Calculated properties

Crystal; Symmetry; Case; measured; Functional; Remark; Result
LiBaInAs2; I-4m2; -; -; HSE06 hybrid DFT; -; "theoretical least direct gap 0.91 eV; density 5.41 g/cm³; energy above competing phases -44 meV/atom"
Ti2MoHg; Fm-3m; -; -; DFT (PBEsol); -; "logarithmic mean energy of the phonons that couple 17.4 meV; London penetration depth without defects 53 nm; coherence length without defects 3732 nm; product of λ and the phonons' mean square energy 166 meV²; depairing current density without defects 1 MA/cm²"
Mg2OF2; P-3m1; -; -; r2SCAN meta-GGA; -; formation energy -3.4 eV/atom
MgIn2Se4 (magnesium indium selenide); R-3m; -; -; r²SCAN+rVV10; without LO-TO splitting; highest zone-center phonon frequency 273 cm-1
Th2PtSi3; Imm2; -; -; isotropic Eliashberg theory in PBEsol; -; superconducting temperature by isotropic Eliashberg theory 0.0 K
Al2WO6; P-31m; -; -; derived from G0W0 from r²SCAN; -; theoretical band gap by G0W0 4.14 eV
HfSeI2; Pnma; -; -; r²SCAN+rVV10; -; net magnetic moment 0.0 μB/atom
Li4SiO4 (tetralithium orthosilicate); P4_2/m; -; Li4SiO4 (orthorhombic): density 2.39 g/cm³ (299 K); r2SCAN meta-GGA; -; "density 2.26 g/cm³; energy above competing phases 18 meV/atom; cohesive energy 5.01 eV/atom"
CuGaGe2P4; I-4; -; -; r²SCAN+rVV10; -; formation energy -0.2 eV/atom
BaSeO3; R3m; window: 700 1400; -; r2SCAN meta-GGA; -; "strongest Raman line between 700 and 1400 cm⁻¹ 752 cm⁻¹; scattering efficiency of the strongest Raman line between 700 and 1400 cm⁻¹ 312.1 10⁻⁹ per cm and steradian; scattering efficiency of all the Raman lines between 700 and 1400 cm⁻¹, longitudinal ones aside 312.1 10⁻⁹ per cm and steradian; share of the strongest Raman line between 700 and 1400 cm⁻¹ in the area of all above 50 cm⁻¹, longitudinal ones aside 34 %; highest vibration at Γ, without the longitudinal shift 752 cm⁻¹"
Cs2AgCl; P4/mmm; -; -; HSE06 hybrid DFT; -; theoretical band gap 0.9 eV
RbPb2IO6; R3; -; -; r2SCAN meta-GGA; -; electronic permittivity 4.97